{"formula": "m-HfO2", "case": "Zr–Zr complex (Zr_Hf–Zr_Hf), charge -1, spin 1/2, about C1 symmetry, nucleus: O with 2 Hf at 2.00 to 2.10 Å and 1 Zr at 2.09 Å, 2.09 Å from the atom with the most spin", "xc": "DD-PBE0 on HSE06 geometries", "isotropic ¹⁷O hyperfine coupling a [MHz]": -1.76, "axial ¹⁷O hyperfine coupling b (A∥ = a + 2b) [MHz]": -3.59, "quadrupole coupling eQVzz/h of ¹⁷O [MHz]": 1.04, "net spin on the atom (in its Voronoi cell) [electrons]": 0.054}
{"formula": "ordered Hf0.5Zr0.5O2", "sg": "Pc", "case": "Mg–Si complex (Mg_Hf–Si_Hf), polar orthorhombic phase, Hf and Zr in alternate (001) planes, charge -1, spin 1/2, about C1 symmetry, nucleus: O with 1 Si at 1.60 Å and 1 Zr at 2.20 Å, 2.72 Å from the atom with the most spin", "xc": "PBEsol on HSE06 geometries", "remark": "this charge is never the stable one", "isotropic ¹⁷O hyperfine coupling a [MHz]": -7.36, "axial ¹⁷O hyperfine coupling b (A∥ = a + 2b) [MHz]": -10.5, "quadrupole coupling eQVzz/h of ¹⁷O [MHz]": -3.78, "net spin on the atom (in its Voronoi cell) [electrons]": 0.064}
{"formula": "bixbyite Y2O3", "case": "Hf–H complex (Hf_Y–H_i), charge +1, spin 1/2, on the Y site with 6 O at a mean 2.28 Å, about C1 symmetry, nucleus: O with 4 Y at 2.26 to 2.33 Å and 1 H at 2.48 Å, 2.48 Å from the atom with the most spin", "xc": "r2SCAN on HSE06 geometries", "remark": "this charge is never the stable one; in a test radical the isotropic part was over 25% off the all-electron value", "isotropic ¹⁷O hyperfine coupling a [MHz]": -16.2, "axial ¹⁷O hyperfine coupling b (A∥ = a + 2b) [MHz]": -10.1}
{"formula": "monoclinic ZrO2", "sg": "P2_1/c", "case": "La–Nb complex (La_Zr–Nb_Zr), charge -1, spin 1/2, about C1 symmetry, nucleus: O with 1 Nb at 2.15 Å and 3 Zr at 2.16 to 2.27 Å, 2.15 Å from the atom with the most spin", "xc": "DD-PBE0 on HSE06 geometries", "isotropic ¹⁷O hyperfine coupling a [MHz]": 1.42, "axial ¹⁷O hyperfine coupling b (A∥ = a + 2b) [MHz]": -3.04, "quadrupole coupling eQVzz/h of ¹⁷O [MHz]": -1.03, "net spin on the atom (in its Voronoi cell) [electrons]": 0.026}